Calculations on the tetragonal Si3C(101) surface [P-4m2] with DFT (r2SCAN) yield a surface energy of 0.76 J/m2. With DFT (PBEsol), we obtain for the monoclinic Sc5HfN4(001) surface [C2/m] a surface energy of 1.82 J/m2. Calculations on the (112) surface of YAg2 [I4/mmm] with r2SCAN+rVV10 yield a surface energy of 1.37 J/m2. With r2SCAN+rVV10, we obtain for the cubic In4As3Se(210) surface [Pm-3m] a surface energy of 0.68 J/m2. With DFT (r2SCAN), we obtain for the hexagonal TbLu(0001) surface [P-6m2] a surface energy of 1.07 J/m2. With r2SCAN+rVV10, we obtain for the orthorhombic Ba3CuAu2(101) surface [Pnma] a surface energy of 0.45 J/m2. With DFT (r2SCAN), we obtain for the hexagonal Cu2HfGa(10-12) surface [P6_3/mmc] a surface energy of 2.00 J/m2. With DFT (PBEsol), we obtain for the hexagonal Zr5Sb3S(10-11) surface [P6_3/mcm] a surface energy of 1.32 J/m2. With DFT (r2SCAN), we obtain for the (101) surface of monoclinic calcium metaniobate (CaNb2O6) [P2_1/c] a surface energy of 1.06 J/m2. Calculations on the monoclinic LiNd2RuO6(011) surface [P2_1/c] with DFT (r2SCAN) yield a surface energy of 1.11 J/m2. Calculations on the orthorhombic La3In2(112) surface [Immm] with DFT (r2SCAN) yield a surface energy of 0.80 J/m2. With r2SCAN+rVV10, we obtain for the (110) surface of Cd6SiTe8 [F-43m] a surface energy of 0.23 J/m2. With r2SCAN+rVV10, we obtain for the tetragonal HfZr2Ge2(111) surface [P4/mbm] a surface energy of 2.16 J/m2. Calculations on the monoclinic Tl2Pb2Te3(221) surface [C2/c] with r2SCAN+rVV10 yield a surface energy of 0.34 J/m2. Calculations on the (0001) surface of trigonal sodium sulphite (Na2SO3) [P-3] with DFT (r2SCAN) yield a surface energy of 0.35 J/m2. With DFT (PBEsol), we obtain for the (11-21) surface of hexagonal vanadium digermanide (VGe2) [P6_222] a surface energy of 1.47 J/m2. Calculations on the orthorhombic Cu2Au5Al(041) surface [Pbam] with DFT (r2SCAN) yield a surface energy of 1.01 J/m2. Calculations on the tetragonal Co4Be3Ge(112) surface [P4/mmm] (spin-restricted) with r2SCAN+rVV10 yield a surface energy of 2.97 J/m2. With r2SCAN+rVV10, we obtain for the cubic LiAl5O8(100) surface [F-43m] a surface energy of 1.37 J/m2. Calculations on the monoclinic Cr7Se8(42-3) surface [C2/m] with DFT (r2SCAN) yield a surface energy of 0.56 J/m2. Calculations on the tetragonal Tl2Hg5Te8(114) surface [I-4m2] with r2SCAN+rVV10 yield a surface energy of 0.36 J/m2. Calculations on the hexagonal HfTa2GeC2(10-11) surface [P6_3/mmc] with DFT (r2SCAN) yield a surface energy of 2.11 J/m2. Calculations on the cubic Y3CBi(110) surface [Pm-3m] with DFT (r2SCAN) yield a surface energy of 0.99 J/m2. Calculations on the rhombohedral Ti3N2(11-20) surface [R-3c] with r2SCAN+rVV10 yield a surface energy of 2.99 J/m2. Calculations on the (102) surface of Cs2RuO4 [Pnma] with DFT (r2SCAN) yield a surface energy of 0.22 J/m2. With DFT (r2SCAN), we obtain for the monoclinic Ca8Ta11NbO38(001) surface [P2] a surface energy of 1.03 J/m2. With DFT (r2SCAN), we obtain for the tetragonal La16RhSi11(102) surface [P-4] a surface energy of 1.01 J/m2. With DFT (r2SCAN), we obtain for the orthorhombic V2FeGe(211) surface [Ama2] a surface energy of 2.17 J/m2. Calculations on the rhombohedral HfNi6Si4(10-17) surface [R-3m] with DFT (r2SCAN) yield a surface energy of 1.92 J/m2. With DFT (r2SCAN), we obtain for the A15 Ta3Sb(211) surface a surface energy of 2.06 J/m2. With DFT (r2SCAN), we obtain for the L12 CrPd3(100) surface a surface energy of 1.79 J/m2. With DFT (r2SCAN), we obtain for the monoclinic NaBa17Cr12S36(100) surface [C2] a surface energy of 0.65 J/m2.